crystal	case	method	remark	Fermi-referenced Co 2p3/2 XPS binding energy calibrated to a single measured peak [eV]
pristine CoSi₂(111) terminated by a complete Si–Co–Si triple layer	surface Co atom (bonded to 7 Si, and to Si of the adsorbate; 0.4 Å below the adsorbate-free surface's top heavy atom) beside intact adsorbed SiH2(NEt2)2, 0.91 nm⁻² coverage	PBEsol ΔSCF on r2SCAN+rVV10 geometries	its lab check passed, but had no case like this; partly dissociated, with a bond stretched by over 18%; its calibration, in a metal, may not carry over; at best metastable, as a reacted form is lower	778.67
bare (0001)-oriented cobalt surface	surface Co atom (bonded to 9 Co, and to 2 F of the adsorbate; 0.1 Å above the adsorbate-free surface's top heavy atom) beside reacted XeF2 (split into Xe (with no bond to the surface) and 2 × F (on Co)), 1.19 nm⁻² coverage	RPBE ΔSCF on r2SCAN+rVV10 geometries	its lab check passed, but had no case like this; its calibration, in a metal, may not carry over; other products may be lower; about the mean of a spin-split line	778.10